Calculated properties

r²SCAN run on NiGaAs in F-43m finished: density of states within about 0.2 eV of the Fermi energy = 0.311 states/eV per atom, mean Fermi velocity ⟨v_F⟩ = 6.951 10⁵ m/s, free-carrier plasma energy averaged over all directions = 5.138 eV, ⟨ρλ⟩ (orientational average) = 13.52 10⁻¹⁶ Ω m²
HSE12 run on Au4La in I4/mmm finished: density of states within about 0.2 eV of the Fermi energy = 0.292 states/eV per atom
HSE run on ZrHfCSe in P-6m2 finished: density of states within about 0.2 eV of the Fermi energy = 0.157 states/eV per atom
OFR2 run on SnInSb in F-43m finished: density of states within about 0.2 eV of the Fermi energy = 0.667 states/eV per atom, mean Fermi velocity ⟨v_F⟩ = 9.299 10⁵ m/s
optPBE-vdW run on AlPdO2 in P63/mmc, keeping the PdGaO2 lattice finished: density of states within about 0.2 eV of the Fermi energy = 0.158 states/eV per atom
mBEEF run on LiNiYSi2 in I-4m2 finished: density of states within about 0.2 eV of the Fermi energy = 0.392 states/eV per atom
GGA-PBEsol run on Cu5Si (pentacopper silicide) in P-62m finished: density of states within about 0.2 eV of the Fermi energy = 0.315 states/eV per atom, modulus of rigidity (Hill average) = 52.18 GPa, modulus of elasticity (Hill average) = 142.1 GPa, single-crystal elastic constant C11 = 234.2 GPa, single-crystal elastic constant C12 = 163.5 GPa, single-crystal elastic constant C13 = 110.1 GPa
LAK run on AlAgZr in P-6m2, uniaxially strained by +1.5% along [0001], zero transverse strain finished: density of states within about 0.2 eV of the Fermi energy = 0.550 states/eV per atom, mean Fermi velocity ⟨v_F⟩ = 4.197 10⁵ m/s, E_strain = 1.825 meV/atom, longitudinal stress in uniaxial tension (+) or compression (−) = 2.120 GPa
rev-vdW-DF2 run on LaPdGeN in P4/nmm finished: density of states within about 0.2 eV of the Fermi energy = 0.404 states/eV per atom
vdW-DF3-opt1 run on NiAs-type NbS in P63/mmc, +3% biaxial strain in the (10-10) plane, other dimensions held finished: density of states within about 0.2 eV of the Fermi energy = 0.738 states/eV per atom, mean Fermi velocity ⟨v_F⟩ = 4.813 10⁵ m/s, E_strain = 35.48 meV/atom, average in-plane stress (σ_xx + σ_yy)/2 (tensile > 0) = 11.68 GPa
LDA run on BaSi2 in P6/mmm, -1% biaxial strain in the (11-20) plane finished: density of states within about 0.2 eV of the Fermi energy = 0.604 states/eV per atom, mean Fermi velocity ⟨v_F⟩ = 5.487 10⁵ m/s
GGA-PBEsol run on Mo2Si in P4/nmm, keeping the Ti2Si lattice finished: density of states within about 0.2 eV of the Fermi energy = 0.734 states/eV per atom, free-carrier plasma energy averaged over all directions = 4.143 eV, ħω_p,ab = 4.797 eV, Drude plasma energy ħω_p along the c axis = 2.337 eV, ⟨ρλ⟩ (orientational average) = 11.44 10⁻¹⁶ Ω m², ab-plane ρ × λ = 8.834 10⁻¹⁶ Ω m²